Computed values

We ran r2SCAN on In2Ga3Sn2 [P-1] and found that its density of electronic states at ε$_{F}$ is 0.34 per eV per atom.
We ran r2SCAN on ordered Hf$_{0.5}$Ti$_{0.5}$Fe$_{2}$ [P$\bar{3}$m1] and found that its enthalpy of formation is -0.23 eV atom⁻¹.